Calculated properties

TaMg4Ca (space group P-6m2) | MACE-MPA-0 (machine-learned potential) | lowest optical phonon at the zone centre (negative if imaginary): 32.69 cm⁻¹